First-principles data

AbC BaC-stacked ZrSSe on SnS2, with ZrSSe ordered Se-Zr-S from the bottom, sites lettered from the bottom, anions in capitals, strained to a common lattice | HSE06 on r2SCAN+rVV10 geometries (remark: not checked against measurements) | computed E_gap: 1.3 eV
O absorbed interstitially beneath the Si-terminated (10-11) surface of hexagonal MoSi2, the most weakly bound atom of an adsorbed layer of 5.6 O atoms/nm² (4 per cell), with the others left on the surface, most stable site up to 2.15 Å deep | rev-vdW-DF2 | z(O) − z(top atoms of clean surface): -1.21 Å | nearest-neighbor O–Si distance: 1.78 Å | nearest-neighbor O–Mo distance: 2.17 Å | distance between O and its nearest O neighbour in the adsorbed layer: 2.59 Å | O Bader charge: -1.53 e
monoclinic hafnia (P21/c), As-for-O substitution, threefold O site, charge +1, As relaxed off the site, like an interstitial beside a vacancy, no free-carrier scattering, 1e20 defects/cm³, averaged over directions | PBEsol (partly with r2SCAN force constants) + T-matrix and Boltzmann transport (remark: the same calculation in r2SCAN missed its lab check on dopants that give free carriers; the defect's scattering is probably a little low; the host's anharmonic force constants fit less well than usual) | lattice thermal conductivity (LTC) at T = 200 K: 12.5 W/mK | lattice thermal conductivity (LTC) at T = 400 K: 7.19 W/mK | lattice thermal conductivity (LTC) at T = 600 K: 5.25 W/mK
substitutional Bi on the Ta site in amorphous Ru37Ta37N26, mean over sites | RPBE on r2SCAN geometries (remark: not checked against measurements; a learned potential made the glass; some hops differ from the host atom's; only 2 sites gave a value; sites were chosen for an easy hop of the host's atom) | dopant–vacancy pair binding energy, adjacent Ta vacancy, positive if attractive: 0.40 eV | vacancy-hop activation energy relative to Ta self-diffusion (migration barrier difference minus binding energy): -1.25 eV
gaseous Mg(OEt)2, name: diethoxomagnesium | binary-encounter-Bethe (BEB) theory on G0W0 levels//ωB97X-D3(BJ) (remark: not checked against measurements) | total cross section for ionization by electron impact at 70 eV: 18.5 Å² | total cross section for ionization by electron impact at 100 eV: 18.1 Å² | total cross section for ionization by electron impact at 200 eV: 14.4 Å² | total cross section for ionization by electron impact at 500 eV: 8.52 Å² | total cross section for ionization by electron impact at 1000 eV: 5.17 Å²
Ce-doped polar orthorhombic HfO2 (Pca2₁) with Ce on 12.5% of cation sites, (111) film at 0% biaxial strain, one quasi-random Hf28Ce4O64 cell, uniform polarization reversal through the tetragonal structure | DFT-PBEsol (remark: not checked against measurements) | energy barrier for polarization reversal: 54.3 meV per formula unit | ΔE(reversed − initial), same dopant site occupancy: 3.3 meV per formula unit | half the switched polarization along c: 48.7 μC cm⁻²
bare Ir(111) slab, surface Ir atom (bonded to 9 Ir, and to O of the adsorbate; 0.1 Å above the adsorbate-free surface's top heavy atom) beside the adsorbed product of the step AlMe2(OiPr) → AlMe(OiPr)* + Me*, coverage 0.98 per nm² | PBEsol ΔSCF on r2SCAN+rVV10 geometries (remark: its lab check passed, but had no case like this; the product may have lower forms) | Ir 4f7/2 BE (vs. EF, one-point calibration to experiment): 60.75 eV | Ir 4f7/2 CLS relative to the substrate component: -0.06 eV
glassy Ga2O3, Ga atom (with a share of the trapped electrons; neighbours O at 1.87, 1.88 and 1.91 Å; nearest metal Ga at 2.50 Å; 1.5 Å from the defect) at an O vacancy (charge 0; the missing O was bonded to 3 Ga; nearest metals Ga at 1.5 Å, Ga at 1.6 Å, Ga at 2.1 Å, Ga at 3.2 Å and Ga at 3.4 Å) | r2SCAN ΔSCF (remark: not checked against measurements; a learned potential made the glass) | Ga 2p core-level binding energy shift relative to the Ga average in the defect-free film: -0.55 eV
bare Mo(110), ordered monolayer of the carboxylic acid C12H25NO2 (R-COOH → RCOO* + ½ H2, R = 11-aminoundecyl), 4.77 molecules per nm², 1 per cell | rev-vdW-DF2 (remark: not checked against measurements) | work function of the bare surface: 4.83 eV
a-SiO2 (1.4 free OH nm⁻²), etch step (*O)SiF3 + HCl(g) → *OH + SiClF3(g) (HCl breaking the last Si-O back bond; once the site has reacted with 2 HF), at the Si that starts bonded to F at 1.56, F at 1.57, F at 1.58 and O at 1.59 Å, whose 1.59 Å bond breaks, 1.45 nm² cell | transition-state theory on RPBE//r2SCAN+rVV10 (remark: r2SCAN+rVV10 missed its lab check on barriers; one patch of a glass that a learned potential made; one site of one small amorphous model; the surface is metastable, as it has a lower form) | base-10 logarithm of the reaction rate in s⁻¹ per unoccupied site, starting from the gaseous reactant at 1 Torr and 25 °C: -25.8 | base-10 logarithm of the reaction rate in s⁻¹ per unoccupied site, starting from the gaseous reactant at 1 Torr and 250 °C: -14.0 | base-10 logarithm of the reaction rate in s⁻¹ per unoccupied site, starting from the gaseous reactant at 1 Torr and 600 °C: -7.5
substitutional Se on the S site in a freestanding puckered GeS monolayer | r2SCAN+rVV10 (remark: an unsure charge correction; such values missed their lab check) | (0/2−) defect level above the top of the valence band: 2.50 eV | (0/2−) defect level below the bottom of the conduction band: -0.52 eV | ε(0/-2) − E_vac: -2.84 eV
4H-SiC (P63mc), B on C's site next to Ge on Si's site, in its lowest form at each charge | DFT-HSE06 (remark: the spin is unsure; not checked against measurements) | (+/0) defect level above the top of the valence band: 0.19 eV | pressure dependence of the (+1/0) level above EV, d(ET − EV)/dP: 1 meV/GPa | linear pressure coefficient of E_CBM − ε(+1/0): 1 meV/GPa
Be-doped polar orthorhombic HfO2 (Pca2₁) with Be on 3.12% of cation sites and charge-compensating vacancies on 1.56% of O sites, clamped to the polar phase's (001) plane at -2% biaxial strain, in its own lowest orientation, one quasi-random Hf31BeO63 cell | r2SCAN+rVV10 (remark: not checked against measurements) | short lattice constant of the pseudocubic cell: 4.932 Å | bpc (apc ≤ bpc ≤ cpc): 5.127 Å | longest pseudocubic lattice parameter: 5.245 Å
AlCl3 adsorbate on Ni(111) | rev-vdW-DF2 (remark: some starts fell apart, so it may be short-lived) | d_min(Al–Ni), adsorbate Al to surface Ni: 2.35 Å | d_min(Cl–Ni), adsorbate Cl to surface Ni: 2.34 Å | r_max(Al–Cl), adsorbate-internal bonds: 2.26 Å
wurtzite gallium nitride (P63mc), Mn-for-Ga substitution paired with a Ga vacancy, charge -2, spin 3/2, about Cs symmetry, nucleus: N with 1 Mn at 1.72 Å and 2 Ga at 1.94 Å, 1.72 Å from the atom with the most spin | DFT-HSE06 (remark: may be spin-contaminated) | smallest-magnitude principal value of the ¹⁴N hyperfine tensor: -1.91 MHz | ¹⁴N principal hyperfine coupling constant (middle by magnitude): -8.83 MHz | principal ¹⁴N hyperfine coupling constant of largest magnitude: -18.3 MHz | core polarisation term of the ¹⁴N isotropic HFCC: 6.71 MHz
Re_2 on H-terminated Si(100)-(2×1), one H per dimer atom, lowest form found, including any reaction with the surface | rev-vdW-DF2 (remark: the same calculation in r2SCAN+rVV10 missed its lab check; it reacts with the surface, and a lower structure may well be missing) | energy per metal atom referenced to the bulk phase of the metal: 2.44 eV | cluster binding energy per atom with respect to atoms in vacuum (> 0 if bound): 5.65 eV